polar orthorhombic (Pca21) ZrO2 with Sc on 3.12% of the cation sites and F on 1.56% of the anion sites, stress-free, one quasi-random Zr31ScO63F cell; DFT (PBEsol) (remark: not checked against measurements); Hill bulk modulus: 206 GPa; Hill shear modulus: 103 GPa
polar orthorhombic (Pca21) ZrO2 with Mn on 6.25% of the cation sites and compensating vacancies on 3.12% of the O sites, stress-free, one quasi-random Zr30Mn2O62 cell; r²SCAN+rVV10 (remark: not checked against measurements); Hill bulk modulus: 199 GPa; Hill shear modulus: 95 GPa